Simulation summary

According to AM05, GaAlNP in Pmm2 has a DOS within ~0.4 eV of E_F of 0.057 states/eV per atom.
At the PBE level, Y_Sr in Sr2TiNbO6 in I4/m (25% Y) shows a DOS within ~0.4 eV of E_F of 0.311 states/eV per atom.
According to AM05, Ti_Zr[0] (site 2 of 3) in ordered Zr0.75Ti1.25N in Amm2 (24-atom cell) has a DOS within ~0.4 eV of E_F of 0.548 states/eV per atom.
According to PBEsol, Ba_Na[0] (site 3 of 3) in KNa4Ba in P-6m2 (36-atom cell) has a DOS within ~0.4 eV of E_F of 0.798 states/eV per atom.